Simulation summary

At the HSE06+D3(BJ) level, cinnabar-type mercury selenide (+3.6% shear strain between [11-20] and [1-100]) shows a theoretical band gap of 1.42 eV. In experiments on unstrained HgSe (F-43m), the band gap is 0.0 eV (zero-gap material). According to HSE06, Hf4MnRh3 (space group P4/mmm) has a theoretical band gap of 0.00 eV. According to r²SCANh, FeRbF6 (space group R-3m) (spins parallel) has a theoretical band gap of 3.09 eV. According to HSE06, TiNbW2Al12 (space group Pmmm) (+1.5% uniaxial strain along [100], other dimensions held) has a theoretical band gap of 0.00 eV. According to LDA, SnCuCoSc (space group F-43m) has a theoretical band gap of 0.00 eV. At the rVV10 level, CH7N7O4 (space group Pc) (+1.5% biaxial strain in the (001) plane, other dimensions held) shows a theoretical band gap of 2.20 eV. At the LDA level, Ni3Pd3Fe2 (space group Pmmm) (-3% biaxial strain in the (001) plane, other dimensions held) shows a theoretical band gap of 0.00 eV. According to HSE06, In3Al3Ga4P4Sb6 (space group Cm) (at 1.5 GPa) has a theoretical band gap of 0.71 eV. According to HSE06, PtCu5TaTi (space group Pmm2) has a theoretical band gap of 0.00 eV. According to HSE06, In2Ir3Sr (space group P6/mmm) has a theoretical band gap of 0.00 eV. According to WC, Pt3Cr (space group P63/mmc) has a theoretical band gap of 0.00 eV. According to r²SCAN, Ni2InBi (space group P4mm) has a theoretical band gap of 0.00 eV.